First-principles data

r2SCAN + spin-orbit coupling + Boltzmann transport with a constant mean free path predicts that CsCl-type rhodium aluminide (r2SCAN-relaxed structure) (remark: not checked against measurements) has a transverse orbital magnetoresistance Δρ/ρ (averaged over three axes, with field times mean free path at 100 T nm) of 0.69 %, a transverse orbital magnetoresistance Δρ/ρ (averaged over three axes, with field times mean free path at 1000 T nm) of 27 %, a longitudinal orbital magnetoresistance Δρ/ρ (averaged over three axes, with field times mean free path at 100 T nm) of 0.10 % and a longitudinal orbital magnetoresistance Δρ/ρ (averaged over three axes, with field times mean free path at 1000 T nm) of 2.0 %.
PBEsol + Boltzmann transport with a constant mean free path gives HfAu in P4/nmm, no. 129 (r2SCAN-relaxed structure) (remark: not checked against measurements) a transverse orbital magnetoresistance Δρ/ρ (averaged over three axes, with field times mean free path at 100 T nm) of 0.60 %, a transverse orbital magnetoresistance Δρ/ρ (averaged over three axes, with field times mean free path at 1000 T nm) of 20 %, a longitudinal orbital magnetoresistance Δρ/ρ (averaged over three axes, with field times mean free path at 100 T nm) of 0.37 % and a longitudinal orbital magnetoresistance Δρ/ρ (averaged over three axes, with field times mean free path at 1000 T nm) of 9.9 %.
PBEsol + Boltzmann transport with a constant mean free path gives BaCuN in C2/c, no. 15 (r2SCAN-optimized geometry with lattice parameters b < c < a) (remark: not checked against measurements; its Fermi surface is small, so slight doping could change this greatly; it has a gap, or nearly one, in some functional, so may be no metal) a transverse orbital magnetoresistance Δρ/ρ (averaged over three axes, with field times mean free path at 100 T nm) of 5.6 %, a transverse orbital magnetoresistance Δρ/ρ (averaged over three axes, with field times mean free path at 1000 T nm) of 190 %, a longitudinal orbital magnetoresistance Δρ/ρ (averaged over three axes, with field times mean free path at 100 T nm) of 2.1 % and a longitudinal orbital magnetoresistance Δρ/ρ (averaged over three axes, with field times mean free path at 1000 T nm) of 18 %.
PBEsol + Boltzmann transport with a constant mean free path gives Pt3Al in Pm-3m, no. 221 (r2SCAN-relaxed structure) (remark: not checked against measurements; the lattice has imaginary phonons at 295 K in one or more functionals) a transverse orbital magnetoresistance Δρ/ρ (averaged over three axes, with field times mean free path at 100 T nm) of 0.71 %, a transverse orbital magnetoresistance Δρ/ρ (averaged over three axes, with field times mean free path at 1000 T nm) of 30 %, a longitudinal orbital magnetoresistance Δρ/ρ (averaged over three axes, with field times mean free path at 100 T nm) of 0.53 % and a longitudinal orbital magnetoresistance Δρ/ρ (averaged over three axes, with field times mean free path at 1000 T nm) of 22 %.